Computed values

NiSe (space group R$\bar{3}$m), free-standing 2D crystal, 4-layer stack | HSE06+D3(BJ) | calculated band gap 0.00 eV
BeCdSe$_2$(100) (space group Pna2$_1$), 6.7-Å-thick slab | HSE06 | calculated band gap 3.01 eV
MnPt$_2$Pd$_6$ (space group C2/m) | PBEsol+DMFT (remark: not the ground state) | calculated band gap 0.00 eV
MnCoGa(110) (space group I4mm), 4.2-Å-thick slab | HSEsol | calculated band gap 0.00 eV
GdFe2B2 (space group I4/mmm), (100) surface, 5.4 Å film | HISS | calculated band gap 0.00 eV
BaPd$_4$Ge$_4$(101) (space group I4/m), 8.3-Å-thick slab | r²SCAN | calculated band gap 0.00 eV
Mg4La2PtAg (space group Amm2), (010) surface, 11.0 Å film | HSE06 | calculated band gap 0.00 eV
Mg$_2$Zn$_2$Al, (100) thin film, roughly 13 angstroms thick, using the ordered phase's crystallographic axes, outermost magnesium atoms replaced by lead | HSE06 | calculated band gap 0.00 eV
MgGa$_2$(0001) (space group P6$_3$/mmc), 6.8-Å-thick slab | optB86b-vdW | calculated band gap 0.00 eV
HfNiP(010) (space group Pnma), 5.5-Å-thick slab | rev-vdW-DF2 | calculated band gap 0.00 eV
Ir$_6$NiGa$_5$(001) (space group Immm), 12.7-Å-thick slab | PBEsol+DMFT | calculated band gap 0.00 eV
Ag$_2$HfCl$_6$ (space group P$\bar{3}$1m), free-standing 2D crystal, 3-layer stack | HISS+SOC | calculated band gap 4.80 eV
Sc$_2$Cu$_2$Sn(100) (space group P4/mbm), 3.5-Å-thick slab | r²SCAN | calculated band gap 0.00 eV
Zr$_2$Ga (space group P6$_3$/mmc) | r2SCAN-L | calculated band gap 0.00 eV [observed: Zr2Ga (C16, I4/mcm): band gap 0 eV (a metal, no gap)]
Ti$_3$Se$_2$ (space group I4/mmm), free-standing 2D crystal, 1-layer slab | rVV10 | calculated band gap 0.00 eV
Sc$_3$GeTe$_2$(010) (space group C2/c), 12.0-Å-thick slab | SOGGA | calculated band gap 0.00 eV